At the RPBE//rev-vdW-DF2 level, the reaction cyclo[CH(SiCl)CHCHCHCH]* → (Cp)* + SiCl* on Si-terminated hexagonal MoSi2(10-11) (remark: not checked against measurements) shows a reaction energy with each species adsorbed separately of 0.17 eV.